First-principles data

With r²SCAN+rVV10, we obtain for the SrPdIn2(010) surface in Cmcm a work function of 2.71 eV.
Calculations on the LaMg3Ga2(001) surface in C2/m with DFT (r2SCAN) yield a work function of 2.87 eV.
With DFT (r2SCAN), we obtain for the Mn7Pd9(111) surface in I4/mmm a work function of 4.56 eV.
Calculations on the Nb3B2(100) surface in P4/mbm with DFT (r2SCAN) yield a work function of 3.84 eV. In experiments on Nb3B2 (P4/mbm), the work function is 3.37 eV (298 K).
With DFT (r2SCAN), we obtain for the (01-15) surface of Pr4N3 in R-3m a work function of 2.63 eV.
With r²SCAN+rVV10, we obtain for the LaAgIn5(111) surface in P4/mmm a work function of 3.88 eV.
With DFT (r2SCAN), we obtain for the Mn5B6(101) surface in Cmmm a work function of 4.81 eV.
Calculations on the (311) surface of SrPt2 in Fd-3m with r²SCAN+rVV10 yield a work function of 3.39 eV.
Calculations on the Tm3InN(211) surface in Pm-3m with DFT (r2SCAN) yield a work function of 2.97 eV.
With r²SCAN+rVV10, we obtain for the Sc2SbS(102) surface in Pnma a work function of 3.53 eV.
Calculations on the MgCuSb(201) surface in Pnma with DFT (r2SCAN) yield a work function of 3.72 eV.
Calculations on the ThOs2Si2(105) surface in I4/mmm with r²SCAN+rVV10 yield a work function of 3.78 eV.
Calculations on the SrMg2Au4(111) surface in I4/mmm with DFT (r2SCAN) yield a work function of 3.43 eV.
Calculations on the B11 ZrAg(001) surface in P4/nmm with DFT (r2SCAN) yield a work function of 4.21 eV.
With r²SCAN+rVV10, we obtain for the (10-17) surface of PtAu2Sn4 in R-3m a work function of 4.38 eV.
Calculations on the Y8TiN6(2-1-16) surface in R-3 with DFT (PBEsol) yield a work function of 2.56 eV.